Simulation summary

With optPBE-vdW, we obtain for the (001) facet of W3GaAl3Ge2 (tungsten gallium aluminum germanide) in No. 5 (slab thickness = 6.7 Å) (remark: doubtful: it includes the strain energy of another functional's geometry) a surface energy of 2.0 J/m2.

With PBEsol, we obtain for TaWMo2C4 (tantalum tungsten molybdenum carbide) in No. 156 a bulk modulus of 364 GPa.

Calculations on intermetallic V5Co (010) in No. 65 (slab thickness = 6.1 Å) with PBEsol yield a density of states within about 0.2 eV of the Fermi level of 1.537 states/eV per atom.

With r²SCAN, we obtain for a neutral Zr interstitial in Zr4AlC3 (zirconium aluminum carbide) in No. 194 (48 atoms/cell) a largest shift of a host atom of 1.828 Å.

Calculations on a Cl-for-Se substitution in a sheet of ordered PdTeSe0.5S0.5 (1/4 substitution) with HISS yield a density of states within about 0.4 eV of the Fermi level of 0.268 states/eV per atom.

Calculations on the (0001) surface of D024 ZrPd3 in P63/mmc (11.5 Å film) with r²SCAN yield a work function of 4.7 eV.

Calculations on a Te-for-Sb substitution (site 2 of 2) in SbS2 in No. 12 (1/12 substitution) with rVV10 yield a substitution energy of 1.6 eV.

Calculations on a neutral Ag-on-Cu antisite (4-fold site) in Sr2AgCu3As4 (strontium silver copper arsenide) in No. 115 (30 atoms/cell) with r²SCAN yield a density of states within about 0.4 eV of the Fermi level of 0.331 states/eV per atom.

With PBEsol, we obtain for a neutral La-on-Au antisite in SrLaAuSTe2 in Cmcm (36-atom cell) (remark: doubtful: the moment doesn't fit the electron count, so bands are partly filled on this k-mesh) a net spin moment of the cell of 1.441 μB and a largest spin moment on one atom of 0.235 μB.

With SevenNet-l3i5+D3(BJ) (machine-learned potential), we obtain for a neutral Ta-on-Nb antisite (site 2 of 5) in ordered Ta0.125Nb0.875P in No. 38 (pure-element reservoirs, 32-atom supercell) a formation energy of 0.1 eV.

Calculations on Al4NP3 in No. 8 with r²SCAN yield a lattice constant a of 12.20 Å, a lattice constant b of 3.673 Å, a lattice constant c of 6.366 Å and a β of the conventional cell of 100.7 °.

Calculations on a neutral H interstitial in Tl2PbZrS4 (thallium lead zirconium sulfide) in No. 15 (32 atoms/cell) with N12 (remark: doubtful) yield a net spin moment of the cell of 0.045 μB and a largest spin moment on one atom of 0.011 μB.

With MS-PBEl, we obtain for the (0001) facet of SnTe2 (tin telluride) in No. 164 (slab thickness = 5.7 Å) (remark: doubtful: it includes the strain energy of another functional's geometry) a surface energy of 0.1 J/m2.

With HSE06, we obtain for the (11-20) facet of Ti2InN (titanium indium nitride) in No. 166 (slab thickness = 9.2 Å) a theoretical band gap of 0.0 eV. When bulk Ti2InN (Cr2AlC type, P63/mmc) is measured, the band gap is 0 eV (a metal, no gap).

Calculations on HgZn2Mg3Sr3Ba3N3 in No. 47 with LDA (remark: doubtful: it includes the strain energy of another functional's geometry) yield an energy of mixing from BaSrMgZnN and BaSrMgHgN in the Pmmm structure of -1.897 meV/atom.

Calculations on CrB-type TaB (100) (slab thickness = 4.9 Å) with BEEF-vdW yield a density of states within about 0.2 eV of the Fermi level of 0.685 states/eV per atom.